Simulation summary

Task: estimate the r²SCAN result for intermetallic TaBeGa (C2/m, No. 12).
Answer: enthalpy of formation -0.3 eV/atom

Q: What does r²SCAN give for YAg3Cl6 (yttrium silver chloride) (R-3, No. 148)?
A: The enthalpy of formation is -1.4 eV/atom.

Q: What does r²SCAN give for TlIn5S6 (P21/m)?
A: The enthalpy of formation is -0.7 eV/atom.

Q: What does HSE give for AlSmO3 perovskite?
A: The enthalpy of formation is -3.4 eV/atom.
In the lab, AlSmO3 (Pnma) shows a formation enthalpy of -3.7104 eV/atom (perovskite, 298 K).

Q: What does r²SCAN give for LiSbO3 (Pnna, No. 52)?
A: The enthalpy of formation is -1.9 eV/atom.

Task: estimate the r²SCAN result for Y2PS (R-3m).
Answer: enthalpy of formation -2.1 eV/atom

Q: What does r²SCAN give for Sc3Co7B2 (scandium cobalt boride) (R-3m, No. 166)?
A: The enthalpy of formation is -0.3 eV/atom.

Q: What does HSEsol give for HgCd3O4 (mercury cadmium oxide) (Pmn2_1, No. 31)?
A: The enthalpy of formation is -0.8 eV/atom.

Q: What does r²SCAN give for V3GaH3 (vanadium gallium hydride) (Pm-3n, No. 223)?
A: The enthalpy of formation is -0.3 eV/atom.

Task: estimate the r²SCAN result for Lu8Y7GaO24 (lutetium yttrium gallium oxide) (P-3m1, No. 164).
Answer: enthalpy of formation -3.6 eV/atom

Task: estimate the r²SCAN result for intermetallic Sc5Ru3 (P6_3/mcm, No. 193).
Answer: enthalpy of formation -0.5 eV/atom

Q: What does r²SCAN give for intermetallic V7Sn (I4/mmm, No. 139)?
A: The enthalpy of formation is -0.1 eV/atom.

Q: What does r2SCANh give for MgKBO3 (P2_13, No. 198)?
A: The enthalpy of formation is -2.6 eV/atom.

Q: What does r²SCAN give for Ga5As3Te3 (Pmm2, No. 25)?
A: The enthalpy of formation is -0.4 eV/atom.

Task: estimate the r2SCAN+rVV10 result for Li2Ca3Zn2P4 (lithium calcium zinc phosphide) (C2/m, No. 12).
Answer: enthalpy of formation -1.0 eV/atom

Q: What does r²SCAN give for Sc4SbTe3 (P6_3/mmc, No. 194)?
A: The enthalpy of formation is -1.3 eV/atom.